RbTl3Br8 (C2/m, No. 12); r²SCAN+rVV10; number of electrons in occupied 4p states per Rb atom 6.0; VBM-referenced center of mass of the occupied Rb 4p partial DOS -9.37 eV; number of electrons in occupied 6s states per Tl atom 1.4; VBM-referenced center of mass of the occupied Tl 6s partial DOS -4.67 eV; number of electrons in occupied 6p states per Tl atom 1.2; number of electrons in occupied 4p states per Br atom 5.3
C18H30Br2N6O8 (P-1, No. 2); r²SCAN+rVV10; number of electrons in occupied 2p states per N atom 3.2; VBM-referenced center of mass of the occupied N 2p partial DOS -6.30 eV; number of electrons in occupied 4p states per Br atom 5.7; VBM-referenced center of mass of the occupied Br 4p partial DOS -0.72 eV
Bi2PdIrO8 (P2/m, No. 10); r2SCAN; number of electrons in occupied 6s states per Bi atom 1.5; barycentre of the filled part of the Bi 6s band referenced to the Fermi energy -8.88 eV; number of electrons in occupied 6p states per Bi atom 1.2; barycentre of the filled part of the Bi 6p band referenced to the Fermi energy -5.10 eV; number of electrons in occupied 4d states per Pd atom 8.0; barycentre of the filled part of the Pd 4d band referenced to the Fermi energy -3.77 eV
LaTaCo (P4/nmm, No. 129); r2SCAN; number of electrons in occupied 5d states per La atom 2.5; barycentre of the filled part of the La 5d band referenced to the Fermi energy -1.71 eV; number of electrons in occupied 4f states per La atom 0.2; barycentre of the filled part of the La 4f band referenced to the Fermi energy -1.34 eV; number of electrons in occupied 5d states per Ta atom 4.0; barycentre of the filled part of the Ta 5d band referenced to the Fermi energy -2.32 eV